Task: estimate the r2SCAN+rVV10 result for monoclinic C12H12N4 (space group P21/c, #14).
Answer: ΔEf 0.02 eV/atom